Calculated properties

formula; space group; system; theory; remark; harmonic average of the effective mass of holes over crystal directions [m_0]
Mg6SeS2Te3; P31m; +0.5% biaxial strain in the (0001) plane; PBEsol; doubtful; 0.470